Relaxed structures from a DFT study of these cases, among others:
- the reaction O(surface) + 2 HCl(g) → 2 Cl(surface) + H2O(g) on initially bare α-quartz SiO2(0001), closed by siloxane bridges, after replacing 0.7 O per nm² by 2 Cl each
- the reaction O(surface) + Cl2(g) → 2 Cl(surface) + 1/2 O2(g) on initially bare α-quartz SiO2(0001), closed by siloxane bridges, after replacing 0.7 O per nm² by 2 Cl each
- the reaction O(surface) + 2 HCl(g) → 2 Cl(surface) + H2O(g) on initially bare α-quartz SiO2(0001), closed by siloxane bridges, after replacing 1.4 O per nm² by 2 Cl each
- the reaction O(surface) + Cl2(g) → 2 Cl(surface) + 1/2 O2(g) on initially bare α-quartz SiO2(0001), closed by siloxane bridges, after replacing 1.4 O per nm² by 2 Cl each
- the reaction O(surface) + 2 HCl(g) → 2 Cl(surface) + H2O(g) on initially bare α-quartz SiO2(0001), closed by siloxane bridges, after replacing 2.8 O per nm² by 2 Cl each
- the reaction O(surface) + Cl2(g) → 2 Cl(surface) + 1/2 O2(g) on initially bare α-quartz SiO2(0001), closed by siloxane bridges, after replacing 2.8 O per nm² by 2 Cl each
- the removal of one surface atom as SiCl4(g) on initially bare α-quartz SiO2(0001), closed by siloxane bridges, after replacing 2.8 O per nm² by 2 Cl each
- the reaction O(surface) + 2 HCl(g) → 2 Cl(surface) + H2O(g) on initially bare α-quartz SiO2(0001), closed by siloxane bridges, after replacing 3.5 O per nm² by 2 Cl each

They can include metastable forms and reference structures, such as a clean host or a free molecule. Learned potentials proposed many of the starting structures, and made any amorphous part.

The surface at one coverage (Cl14H14O70Si35), relaxed in r2SCAN+rVV10 with the first 56 atoms held:
133
Lattice="12.8783 0 0 -6.4392 11.153 0 0 0 27" pbc="T T F"
O 4.898 0.035 2
H 0.004 0.703 2.009
O 0.299 1.628 2
H 8.283 2.296 2.009
O 8.578 3.221 2
H 3.683 3.89 2.009
O 3.978 4.815 2
H -0.916 5.483 2.009
O -0.621 6.408 2
H 7.363 7.076 2.009
O 7.658 8.001 2
H 2.764 8.669 2.009
O 3.058 9.595 2
H -1.836 10.263 2.009
H 6.634 0.006 2.192
H 2.035 1.599 2.192
H 10.314 3.192 2.192
H 5.714 4.786 2.192
H 1.115 6.379 2.192
H -3.484 7.972 2.192
H 4.794 9.565 2.192
O 7.541 0.274 2.441
O 2.942 1.867 2.441
O -1.658 3.46 2.441
O 6.621 5.053 2.441
O 2.022 6.647 2.441
O -2.578 8.24 2.441
O 5.701 9.833 2.441
Si 4.106 0.968 3.098
Si -0.493 2.562 3.098
Si 7.786 4.155 3.098
Si 3.187 5.748 3.098
Si -1.413 7.341 3.098
Si 6.866 8.935 3.098
Si 2.267 10.528 3.098
O 9.677 0.513 3.697
O 5.077 2.107 3.697
O 0.478 3.7 3.697
O 8.757 5.293 3.697
O 4.157 6.887 3.697
O -0.442 8.48 3.697
O -5.042 10.073 3.697
O -0.869 1.538 4.291
O 7.41 3.131 4.291
O 2.81 4.724 4.291
O -1.789 6.317 4.291
O 6.49 7.911 4.291
O 1.891 9.504 4.291
O -2.709 11.097 4.291
Si 10.744 0.739 4.89
Si 6.144 2.333 4.89
Si 1.545 3.926 4.89
Si -3.054 5.519 4.89
Si 5.225 7.113 4.89
Si 0.625 8.706 4.89
Si -3.974 10.299 4.89
O 6.605 0.904 5.434
O 4.79 10.453 5.407
O 1.998 2.513 5.503
O 10.331 4.121 5.545
O 5.811 5.725 5.499
O -3.429 8.919 5.546
O 1.164 7.337 5.562
O -0.142 9.53 6.05
O 10.04 1.564 6.083
O 5.399 3.2 6.051
O 0.856 4.823 6.083
O 9.15 6.374 6.082
O 4.511 7.93 6.077
O -4.704 11.121 6.064
Si 4.486 9.44 6.618
Si -0.186 11.028 6.619
Si 1.651 1.452 6.671
Si 9.997 3.05 6.717
Si 5.423 4.693 6.69
Si -3.741 7.849 6.727
Si 0.844 6.297 6.773
O 3.025 9.686 7.247
O 4.804 0.152 7.263
O 0.161 1.632 7.254
O 8.529 3.327 7.311
O 4.03 5.242 7.294
O 7.659 8.118 7.313
O -0.55 6.735 7.474
O 7.414 0.098 7.706
O 5.634 9.698 7.712
O 2.73 1.652 7.85
O 6.427 4.668 7.949
O 11.037 3.121 7.955
O 1.898 6.404 7.997
O -2.727 7.971 7.979
Si 4.049 0.965 8.441
Si 6.912 9.01 8.414
Si 2.244 10.527 8.368
Si -0.567 2.315 8.527
Si 3.368 6.047 8.537
Si 7.72 3.937 8.566
Si -1.318 7.552 8.652
O 9.611 0.521 9.013
O -5.067 10.21 9.013
O 5.013 2.092 9.068
O 4.001 7.455 9.052
O -0.686 8.955 9.186
Cl 0.704 3.638 9.348
Cl 8.695 5.412 9.529
O 11.967 1.186 9.636
O 7.422 2.742 9.617
O 6.418 8.085 9.648
O 1.752 9.563 9.581
O -2.758 11.118 9.66
O -1.433 6.578 9.943
Si 10.742 0.264 10.144
Cl 3.512 4.806 10.132
O 6.472 0.252 10.22
Si 6.193 1.841 10.153
Si 4.891 8.238 10.169
Si 0.265 9.801 10.193
O 4.597 9.832 10.236
Si -4.099 10.488 10.275
Cl -3.651 8.776 11.232
Si -1.178 5.9 11.38
Cl -1.858 3.991 11.471
Cl 1.506 0.614 11.596
Cl 0.792 5.9 11.842
Cl 10.084 0.834 11.965
Cl 5.667 2.462 11.999
Cl 4.668 7.483 12.016
Cl 0.108 9.197 12.102
O -1.978 6.712 12.524
Cl 8.218 5.963 13.563
Si -2.762 6.562 13.926
Cl -2.765 8.367 14.832
Cl -1.827 5.213 15.109

The surface at one coverage (Cl14H14O70Si35), relaxed in r2SCAN+rVV10 with the first 56 atoms held:
133
Lattice="12.8783 0 0 -6.4392 11.153 0 0 0 27" pbc="T T F"
O 4.898 0.035 2
H 0.004 0.703 2.009
O 0.299 1.628 2
H 8.283 2.296 2.009
O 8.578 3.221 2
H 3.683 3.89 2.009
O 3.978 4.815 2
H -0.916 5.483 2.009
O -0.621 6.408 2
H 7.363 7.076 2.009
O 7.658 8.001 2
H 2.764 8.669 2.009
O 3.058 9.595 2
H -1.836 10.263 2.009
H 6.634 0.006 2.192
H 2.035 1.599 2.192
H 10.314 3.192 2.192
H 5.714 4.786 2.192
H 1.115 6.379 2.192
H -3.484 7.972 2.192
H 4.794 9.565 2.192
O 7.541 0.274 2.441
O 2.942 1.867 2.441
O -1.658 3.46 2.441
O 6.621 5.053 2.441
O 2.022 6.647 2.441
O -2.578 8.24 2.441
O 5.701 9.833 2.441
Si 4.106 0.968 3.098
Si -0.493 2.562 3.098
Si 7.786 4.155 3.098
Si 3.187 5.748 3.098
Si -1.413 7.341 3.098
Si 6.866 8.935 3.098
Si 2.267 10.528 3.098
O 9.677 0.513 3.697
O 5.077 2.107 3.697
O 0.478 3.7 3.697
O 8.757 5.293 3.697
O 4.157 6.887 3.697
O -0.442 8.48 3.697
O -5.042 10.073 3.697
O -0.869 1.538 4.291
O 7.41 3.131 4.291
O 2.81 4.724 4.291
O -1.789 6.317 4.291
O 6.49 7.911 4.291
O 1.891 9.504 4.291
O -2.709 11.097 4.291
Si 10.744 0.739 4.89
Si 6.144 2.333 4.89
Si 1.545 3.926 4.89
Si -3.054 5.519 4.89
Si 5.225 7.113 4.89
Si 0.625 8.706 4.89
Si -3.974 10.299 4.89
O 1.212 7.295 5.391
O 6.584 0.894 5.457
O 2.047 2.541 5.536
O 10.304 4.101 5.485
O 4.851 10.486 5.466
O 5.734 5.718 5.553
O -3.536 8.903 5.571
O 1.724 0.004 6.051
O 10.088 1.571 6.108
O 5.412 3.145 6.062
O 0.824 4.805 6.067
O 9.138 6.363 6.095
O 4.525 7.958 6.07
O -0.07 9.525 6.097
Si 0.842 6.324 6.623
Si 1.7 1.475 6.704
Si 10.019 3.074 6.7
Si 5.373 4.621 6.694
Si 4.532 9.451 6.664
Si -0.121 11.031 6.682
Si -3.812 7.831 6.762
O 3.875 4.864 7.241
O -0.568 6.842 7.205
O 8.536 3.26 7.302
O 3.078 9.75 7.271
O 4.887 0.099 7.399
O 0.262 1.799 7.353
O 7.624 8.021 7.479
O 7.509 0.149 7.734
O 1.923 6.513 7.803
O 2.779 1.565 7.897
O -1.756 3.341 7.853
O 6.412 4.636 7.934
O -2.702 8.044 7.92
O 5.6 9.615 7.86
Si 3.215 5.774 8.396
Si 2.367 10.622 8.411
Si -0.447 2.67 8.516
Si 7.694 3.859 8.545
Si -1.247 7.617 8.456
Si 4.038 0.837 8.571
Si 6.825 8.881 8.6
O 4.302 6.848 8.906
O 9.741 0.63 9.029
O -0.533 8.957 9.034
O 0.548 3.777 9.155
O -5.117 10.03 9.237
O 4.929 1.983 9.274
Cl 8.815 5.226 9.499
O 7.361 2.653 9.574
O 1.907 9.626 9.606
O -0.883 1.719 9.742
O 2.818 4.896 9.678
O -2.812 10.948 9.751
Cl -1.177 6.263 9.946
O 6.332 7.995 9.867
Si 0.382 9.712 10.148
Si 6.207 1.731 10.231
O 6.494 0.14 10.26
Si 10.652 1.042 10.298
Si 1.609 4.082 10.342
Si 5.125 7.018 10.289
Si -4.009 10.093 10.409
Cl -3.362 8.265 10.974
Cl 2.361 2.402 11.136
Cl 5.858 5.299 11.056
O 9.83 2.071 11.245
Cl 4.746 10.609 11.405
Cl 3.859 7.653 11.729
Cl 0.904 5.113 11.931
Cl 0.218 8.874 11.966
Cl -4.773 10.789 12.145
Cl 5.874 2.239 12.154
Si 9.849 2.477 12.814
Cl 8.98 4.285 13.015
Cl -1.112 2.558 13.466
Cl 8.846 1.089 13.889

The surface at one coverage (Cl14H14O70Si35), relaxed in r2SCAN+rVV10 with the first 56 atoms held:
133
Lattice="12.8783 0 0 -6.4392 11.153 0 0 0 27" pbc="T T F"
O 4.898 0.035 2
H 0.004 0.703 2.009
O 0.299 1.628 2
H 8.283 2.296 2.009
O 8.578 3.221 2
H 3.683 3.89 2.009
O 3.978 4.815 2
H -0.916 5.483 2.009
O -0.621 6.408 2
H 7.363 7.076 2.009
O 7.658 8.001 2
H 2.764 8.669 2.009
O 3.058 9.595 2
H -1.836 10.263 2.009
H 6.634 0.006 2.192
H 2.035 1.599 2.192
H 10.314 3.192 2.192
H 5.714 4.786 2.192
H 1.115 6.379 2.192
H -3.484 7.972 2.192
H 4.794 9.565 2.192
O 7.541 0.274 2.441
O 2.942 1.867 2.441
O -1.658 3.46 2.441
O 6.621 5.053 2.441
O 2.022 6.647 2.441
O -2.578 8.24 2.441
O 5.701 9.833 2.441
Si 4.106 0.968 3.098
Si -0.493 2.562 3.098
Si 7.786 4.155 3.098
Si 3.187 5.748 3.098
Si -1.413 7.341 3.098
Si 6.866 8.935 3.098
Si 2.267 10.528 3.098
O 9.677 0.513 3.697
O 5.077 2.107 3.697
O 0.478 3.7 3.697
O 8.757 5.293 3.697
O 4.157 6.887 3.697
O -0.442 8.48 3.697
O -5.042 10.073 3.697
O -0.869 1.538 4.291
O 7.41 3.131 4.291
O 2.81 4.724 4.291
O -1.789 6.317 4.291
O 6.49 7.911 4.291
O 1.891 9.504 4.291
O -2.709 11.097 4.291
Si 10.744 0.739 4.89
Si 6.144 2.333 4.89
Si 1.545 3.926 4.89
Si -3.054 5.519 4.89
Si 5.225 7.113 4.89
Si 0.625 8.706 4.89
Si -3.974 10.299 4.89
O 4.876 10.477 5.403
O 6.688 0.945 5.518
O 1.99 2.497 5.477
O 10.307 4.112 5.533
O 5.702 5.7 5.504
O 1.039 7.282 5.522
O -3.502 8.871 5.465
O 10.063 1.549 6.101
O 5.439 3.17 6.079
O 0.896 4.788 6.124
O 9.086 6.35 6.067
O 4.543 7.969 6.08
O -0.081 9.554 6.065
O -4.662 11.118 6.096
Si 4.532 9.484 6.623
Si 1.7 1.464 6.685
Si 10.014 3.04 6.713
Si 5.436 4.656 6.707
Si 0.636 6.268 6.727
Si -3.865 7.845 6.655
Si -0.109 11.036 6.688
O 4.845 0.175 7.233
O -0.923 6.367 7.217
O 3.069 9.858 7.172
O 0.236 1.643 7.331
O 8.544 3.231 7.343
O 7.553 8.098 7.287
Cl 3.688 4.97 7.645
O 2.815 1.703 7.823
O 6.564 4.836 7.835
O 5.612 9.705 7.803
O -1.778 3.173 7.906
O -2.82 8.072 7.863
O 0.93 11.125 7.926
O 1.479 6.746 8.051
Si 4.144 1.025 8.407
Si -1.554 7.271 8.428
Si 7.82 4.091 8.498
Si 6.894 8.982 8.462
Si 2.258 10.383 8.465
Si -0.533 2.371 8.554
O -0.421 8.311 8.92
O 5.153 2.139 8.988
O 8.811 5.215 9.073
O -4.97 10.099 9.063
Si 1.07 7.761 9.264
O 9.52 0.288 9.354
Cl 0.73 3.69 9.425
O 1.997 9.067 9.376
O 3.768 0.049 9.628
O 11.886 1.267 9.638
O 7.4 3.149 9.741
O -1.946 6.419 9.741
O 6.458 8.036 9.706
Si 10.806 0.291 10.333
Si 6.067 2.433 10.287
Si -3.094 5.468 10.328
Si -3.971 10.522 10.264
O 4.93 9.948 10.497
Cl 1.026 6.783 11.027
Si 5.577 8.554 10.968
Cl 10.646 3.805 11.073
Cl 6.58 0.742 11.27
Cl -3.265 8.965 11.334
Cl 4.213 7.143 11.388
Cl 1.546 0.672 11.505
Cl 5.053 3.659 11.533
O 8.922 6.077 11.551
Cl 10.301 0.862 12.205
O 6.488 8.828 12.266
Si 8.793 5.936 13.159
Cl 8.208 4.071 13.673
O 7.676 6.96 13.681
Si 6.886 8.357 13.758
Cl -2.3 6.372 14.009
Cl -4.832 9.771 14.608
Cl 5.221 8.088 14.87

The surface at one coverage (Cl20H14O67Si35), relaxed in r2SCAN+rVV10 with the first 56 atoms held:
136
Lattice="12.8783 0 0 -6.4392 11.153 0 0 0 27" pbc="T T F"
O 4.898 0.035 2
H 0.004 0.703 2.009
O 0.299 1.628 2
H 8.283 2.296 2.009
O 8.578 3.221 2
H 3.683 3.89 2.009
O 3.978 4.815 2
H -0.916 5.483 2.009
O -0.621 6.408 2
H 7.363 7.076 2.009
O 7.658 8.001 2
H 2.764 8.669 2.009
O 3.058 9.595 2
H -1.836 10.263 2.009
H 6.634 0.006 2.192
H 2.035 1.599 2.192
H 10.314 3.192 2.192
H 5.714 4.786 2.192
H 1.115 6.379 2.192
H -3.484 7.972 2.192
H 4.794 9.565 2.192
O 7.541 0.274 2.441
O 2.942 1.867 2.441
O -1.658 3.46 2.441
O 6.621 5.053 2.441
O 2.022 6.647 2.441
O -2.578 8.24 2.441
O 5.701 9.833 2.441
Si 4.106 0.968 3.098
Si -0.493 2.562 3.098
Si 7.786 4.155 3.098
Si 3.187 5.748 3.098
Si -1.413 7.341 3.098
Si 6.866 8.935 3.098
Si 2.267 10.528 3.098
O 9.677 0.513 3.697
O 5.077 2.107 3.697
O 0.478 3.7 3.697
O 8.757 5.293 3.697
O 4.157 6.887 3.697
O -0.442 8.48 3.697
O -5.042 10.073 3.697
O -0.869 1.538 4.291
O 7.41 3.131 4.291
O 2.81 4.724 4.291
O -1.789 6.317 4.291
O 6.49 7.911 4.291
O 1.891 9.504 4.291
O -2.709 11.097 4.291
Si 10.744 0.739 4.89
Si 6.144 2.333 4.89
Si 1.545 3.926 4.89
Si -3.054 5.519 4.89
Si 5.225 7.113 4.89
Si 0.625 8.706 4.89
Si -3.974 10.299 4.89
O 6.55 0.868 5.426
O 2.078 2.485 5.358
O 5.735 5.68 5.42
O 0.874 7.189 5.404
O -3.531 8.954 5.599
O 4.579 10.458 5.637
O 10.089 4.133 5.676
O 9.128 6.484 5.939
O 10.038 1.591 6.045
O 1.815 0.036 6.091
O 4.603 7.899 6.128
O 5.651 3.218 6.166
O 0.99 4.73 6.18
O 0.105 9.54 6.177
Si 1.63 1.551 6.592
Si 5.753 4.74 6.731
Si 0.547 6.213 6.661
Si -3.692 7.871 6.748
Si -0.055 11.052 6.707
Si 9.871 2.994 6.801
Si 4.355 9.338 6.797
O 0.062 1.757 6.936
O -0.959 5.974 7.212
O 2.89 9.125 7.498
Cl 4.58 0.013 7.598
O 8.447 2.834 7.565
O 7.064 5.111 7.61
O 4.489 5.027 7.676
O 7.872 7.665 7.688
O 7.482 0.365 7.8
O -2.427 7.979 7.767
O 2.432 2.08 7.907
O 1.346 6.91 7.868
O 10.984 3.146 7.964
O 5.403 9.569 8.002
Si -0.66 2.19 8.324
Si 7.949 6.185 8.414
Si -1.969 6.53 8.356
O 9.513 5.677 8.475
Si 2.356 7.974 8.53
Si 7.798 1.751 8.584
O 11.753 0.822 9.035
O 2.433 4.528 9.094
Si 3.785 5.418 9.063
O 3.54 7.024 9.102
Si 1.989 2.983 9.189
O 0.371 2.996 9.266
Si 5.838 10.469 9.255
Cl 6.113 2.537 9.373
Cl -5.017 10.419 9.414
O -1.249 6.601 9.789
Cl 8.994 1.313 10.147
Cl 1.422 8.908 10.055
Cl 7.356 6.467 10.316
O 4.649 5.043 10.376
O 5.207 9.933 10.646
Cl 2.77 2.135 10.841
Cl -2.275 4.249 11.319
Si -1.157 5.932 11.255
Cl -1.841 10.31 11.258
O 0.391 5.588 11.564
Si 4.41 5.061 11.972
O 2.826 4.968 12.24
Si 5.305 10.443 12.184
Cl 12.088 1.285 12.25
O -1.7 6.968 12.365
Cl 5.403 3.524 12.818
Si 1.401 5.422 12.814
Cl 5.078 6.778 12.795
Cl 6.853 9.54 13.116
Cl 3.555 10.039 13.098
Si -2.03 10.299 13.275
Cl 8.522 6.439 13.651
Si -2.542 7.316 13.694
O -2.722 8.92 13.745
Cl 1.577 7.183 13.787
Cl 3.242 0.663 13.907
Cl 0.718 3.991 14.069
Cl -0.186 10.472 14.096
Cl -1.575 6.703 15.357

The surface at one coverage (Cl20H14O67Si35), relaxed in r2SCAN+rVV10 with the first 56 atoms held:
136
Lattice="12.8783 0 0 -6.4392 11.153 0 0 0 27" pbc="T T F"
O 4.898 0.035 2
H 0.004 0.703 2.009
O 0.299 1.628 2
H 8.283 2.296 2.009
O 8.578 3.221 2
H 3.683 3.89 2.009
O 3.978 4.815 2
H -0.916 5.483 2.009
O -0.621 6.408 2
H 7.363 7.076 2.009
O 7.658 8.001 2
H 2.764 8.669 2.009
O 3.058 9.595 2
H -1.836 10.263 2.009
H 6.634 0.006 2.192
H 2.035 1.599 2.192
H 10.314 3.192 2.192
H 5.714 4.786 2.192
H 1.115 6.379 2.192
H -3.484 7.972 2.192
H 4.794 9.565 2.192
O 7.541 0.274 2.441
O 2.942 1.867 2.441
O -1.658 3.46 2.441
O 6.621 5.053 2.441
O 2.022 6.647 2.441
O -2.578 8.24 2.441
O 5.701 9.833 2.441
Si 4.106 0.968 3.098
Si -0.493 2.562 3.098
Si 7.786 4.155 3.098
Si 3.187 5.748 3.098
Si -1.413 7.341 3.098
Si 6.866 8.935 3.098
Si 2.267 10.528 3.098
O 9.677 0.513 3.697
O 5.077 2.107 3.697
O 0.478 3.7 3.697
O 8.757 5.293 3.697
O 4.157 6.887 3.697
O -0.442 8.48 3.697
O -5.042 10.073 3.697
O -0.869 1.538 4.291
O 7.41 3.131 4.291
O 2.81 4.724 4.291
O -1.789 6.317 4.291
O 6.49 7.911 4.291
O 1.891 9.504 4.291
O -2.709 11.097 4.291
Si 10.744 0.739 4.89
Si 6.144 2.333 4.89
Si 1.545 3.926 4.89
Si -3.054 5.519 4.89
Si 5.225 7.113 4.89
Si 0.625 8.706 4.89
Si -3.974 10.299 4.89
O 6.615 0.867 5.352
O 1.962 2.514 5.524
O 10.303 4.094 5.461
O 5.697 5.697 5.532
O 1.105 7.285 5.456
O 4.863 10.502 5.51
O -3.494 8.927 5.612
O -4.76 11.131 6.032
O 10.051 1.566 6.08
O 5.555 3.119 6.141
O 0.862 4.843 6.097
O 9.176 6.379 6.106
O 4.513 7.953 6.056
O -0.084 9.532 6.09
Si -0.112 11.06 6.609
Si 1.613 1.44 6.683
Si 9.993 3.063 6.662
Si 5.454 4.621 6.712
Si 0.776 6.342 6.727
Si 4.517 9.433 6.676
Si -3.769 7.842 6.8
O 3.046 9.742 7.24
O 4.902 0.235 7.281
O 0.157 1.669 7.346
O 8.507 3.252 7.251
O -0.646 6.706 7.426
Cl 3.622 4.621 7.485
O 7.643 8.024 7.465
O 7.509 0.197 7.66
O -1.79 3.316 7.821
O 2.698 1.565 7.854
O 6.529 4.819 7.896
O 5.54 9.48 7.92
O -2.717 8.025 8.025
Cl 2.017 6.972 8.223
Si 2.347 10.66 8.349
Si 4.027 0.914 8.458
Si -0.511 2.606 8.486
Si 7.752 3.949 8.492
Si -1.278 7.612 8.64
Si 6.806 8.777 8.629
O 9.788 0.655 8.886
O -0.539 8.991 9.11
O 4.803 2.107 9.223
Cl 0.838 3.948 9.151
O -5.226 9.99 9.276
Cl 9.032 5.229 9.366
O 7.276 2.819 9.535
O -2.8 10.905 9.517
O 1.866 9.791 9.63
O -0.972 1.774 9.789
O 6.375 7.729 9.791
O -1.358 6.719 9.998
O 6.404 0.322 10.102
Si 0.332 9.904 10.138
Si 10.638 0.897 10.239
Si 6.104 1.902 10.163
Si -4.111 10.459 10.333
Cl 4.552 5.489 10.49
Si 5.901 6.874 11.071
Cl 4.862 10.341 11.056
Cl 1.681 0.869 11.439
Si -0.856 6.162 11.426
Cl -3.632 8.916 11.537
Cl 9.454 1.759 11.634
Cl 1.163 6.26 11.586
Cl -1.416 4.244 11.697
Cl 7.413 5.943 12.046
Cl 5.762 2.435 12.074
Cl 0.167 9.413 12.079
O 5.185 7.812 12.178
O -1.563 6.972 12.638
Si 4.833 7.822 13.758
Cl 3.289 9.086 14.058
Si -1.707 6.982 14.247
Cl 4.302 5.962 14.355
Cl -3.118 5.65 14.817
Cl 6.457 8.45 14.786
Cl -2.261 8.834 14.834
Cl 0.067 6.507 15.099

The surface at one coverage (Cl20H14O67Si35), relaxed in r2SCAN+rVV10 with the first 56 atoms held:
136
Lattice="12.8783 0 0 -6.4392 11.153 0 0 0 27" pbc="T T F"
O 4.898 0.035 2
H 0.004 0.703 2.009
O 0.299 1.628 2
H 8.283 2.296 2.009
O 8.578 3.221 2
H 3.683 3.89 2.009
O 3.978 4.815 2
H -0.916 5.483 2.009
O -0.621 6.408 2
H 7.363 7.076 2.009
O 7.658 8.001 2
H 2.764 8.669 2.009
O 3.058 9.595 2
H -1.836 10.263 2.009
H 6.634 0.006 2.192
H 2.035 1.599 2.192
H 10.314 3.192 2.192
H 5.714 4.786 2.192
H 1.115 6.379 2.192
H -3.484 7.972 2.192
H 4.794 9.565 2.192
O 7.541 0.274 2.441
O 2.942 1.867 2.441
O -1.658 3.46 2.441
O 6.621 5.053 2.441
O 2.022 6.647 2.441
O -2.578 8.24 2.441
O 5.701 9.833 2.441
Si 4.106 0.968 3.098
Si -0.493 2.562 3.098
Si 7.786 4.155 3.098
Si 3.187 5.748 3.098
Si -1.413 7.341 3.098
Si 6.866 8.935 3.098
Si 2.267 10.528 3.098
O 9.677 0.513 3.697
O 5.077 2.107 3.697
O 0.478 3.7 3.697
O 8.757 5.293 3.697
O 4.157 6.887 3.697
O -0.442 8.48 3.697
O -5.042 10.073 3.697
O -0.869 1.538 4.291
O 7.41 3.131 4.291
O 2.81 4.724 4.291
O -1.789 6.317 4.291
O 6.49 7.911 4.291
O 1.891 9.504 4.291
O -2.709 11.097 4.291
Si 10.744 0.739 4.89
Si 6.144 2.333 4.89
Si 1.545 3.926 4.89
Si -3.054 5.519 4.89
Si 5.225 7.113 4.89
Si 0.625 8.706 4.89
Si -3.974 10.299 4.89
O 1.144 7.279 5.435
O 4.825 10.47 5.436
O 6.599 0.889 5.455
O 2.046 2.504 5.469
O 10.251 4.098 5.505
O -3.562 8.873 5.514
O 5.705 5.719 5.56
O 1.762 0.004 6.082
O 10.083 1.561 6.112
O 5.494 3.15 6.102
O 0.951 4.748 6.13
O 9.113 6.388 6.098
O 4.49 7.963 6.059
O -0.064 9.506 6.097
Si 4.412 9.466 6.629
Si -0.186 11.011 6.65
Si 1.749 1.5 6.7
Si 10.012 3.056 6.719
Si 5.45 4.627 6.732
Si 0.971 6.266 6.67
Si -3.967 7.87 6.72
O 4.757 0.024 7.22
O 2.926 9.814 7.151
O 7.418 8.116 7.327
O 0.339 1.844 7.396
O 8.556 3.193 7.409
O 3.977 4.733 7.375
Cl -0.797 6.425 7.568
O 2.157 6.538 7.722
O -1.729 3.329 7.821
O 7.306 0.106 7.851
O 2.861 1.67 7.861
O 6.564 4.787 7.898
O 5.408 9.68 7.876
Cl -2.814 8.363 8.323
Si 2.177 10.513 8.402
Si 4.105 0.841 8.453
Si -0.483 2.62 8.549
Si 3.301 5.69 8.477
Si 6.73 9.02 8.512
Si 7.813 4.022 8.584
O 5.238 1.833 9.01
O -5.197 10.21 9.043
O 4.478 6.625 9.051
O 9.515 0.461 9.151
O 0.388 3.685 9.386
Cl 9.143 5.336 9.352
O 11.83 1.557 9.604
O 2.654 4.857 9.69
Cl 1.647 9.063 9.69
O -2.806 11.035 9.67
O 7.333 3.058 9.791
O 6.32 8.175 9.826
Si 10.565 0.878 10.296
Si 6.099 2.169 10.328
Si -4.23 10.579 10.285
Si 1.219 4.627 10.39
Si 5.302 7.054 10.371
Cl 0.233 6.371 10.685
O 6.687 0.865 11.093
Cl 1.483 0.992 11.324
O 9.822 1.891 11.312
Cl 6.509 5.715 11.267
O -4.094 9.345 11.32
Cl 4.843 10.471 11.326
Cl 4.808 3.07 11.592
Cl 3.893 7.467 11.77
Cl -0.939 9.423 11.92
Cl 1.575 3.944 12.257
Cl -1.798 4.366 12.301
Si 0.133 11.068 12.399
Si 9.984 2.72 12.683
Si -4.278 8.888 12.862
Cl 1.968 10.472 12.988
Cl -3.31 7.135 13.089
Cl 8.149 3.281 13.312
Cl 6.655 8.611 13.344
Cl 5.721 0.848 13.973
Cl 10.922 1.641 14.111
Cl -3.573 10.27 14.153
